First-principles data

CaLaGe3 in Cmcm
functional: r2SCAN
width of hyperbolic range: 0.00 eV
mean interband ε2 from 800 to 2500 nm: 28

Mg4NiGa in C2/c
functional: r2SCAN
width of hyperbolic range: 0.00 eV
mean interband ε2 from 800 to 2500 nm: 61

NiPt3Ge2 in Ibam
functional: r2SCAN
width of hyperbolic range: 0.00 eV
mean interband ε2 from 800 to 2500 nm: 40

Sr3Ni2Ge3 in Cmcm
functional: r2SCAN
width of hyperbolic range: 0.00 eV
mean interband ε2 from 800 to 2500 nm: 21

Y5Mg4Al4 in I4/m
functional: r2SCAN
width of hyperbolic range: 0.00 eV
mean interband ε2 from 800 to 2500 nm: 43

HfPdZn11 in C2/m
functional: r2SCAN
width of hyperbolic range: 0.00 eV
mean interband ε2 from 800 to 2500 nm: 48

Ba2Mg15Ag2 in R-3m
functional: r2SCAN
width of hyperbolic range: 0.00 eV
mean interband ε2 from 800 to 2500 nm: 48

TiNb11 in Cmmm
functional: r2SCAN
width of hyperbolic range: 0.00 eV
mean interband ε2 from 800 to 2500 nm: 27

SrCu2Ag in R3m
functional: r2SCAN
width of hyperbolic range: 0.00 eV
mean interband ε2 from 800 to 2500 nm: 38

Ta5Au in Cmmm
functional: r2SCAN
width of hyperbolic range: 0.00 eV
mean interband ε2 from 800 to 2500 nm: 50

SrAu2Sn2 in P21/m
functional: r2SCAN
width of hyperbolic range: 0.00 eV
mean interband ε2 from 800 to 2500 nm: 28

Ni3GeAs in Pmmn
functional: r2SCAN
width of hyperbolic range: 0.00 eV
mean interband ε2 from 800 to 2500 nm: 36

TiAl5 in Cmmm
functional: r2SCAN
width of hyperbolic range: 0.00 eV
mean interband ε2 from 800 to 2500 nm: 52

Mg2NiPt in Cmmm
functional: r2SCAN
width of hyperbolic range: 0.00 eV
mean interband ε2 from 800 to 2500 nm: 30

TaZn2 in P63/mmc
functional: r2SCAN
width of hyperbolic range: 0.00 eV
mean interband ε2 from 800 to 2500 nm: 44

Ba2Pd3Si5 in Ibam
functional: r2SCAN
width of hyperbolic range: 0.00 eV
mean interband ε2 from 800 to 2500 nm: 36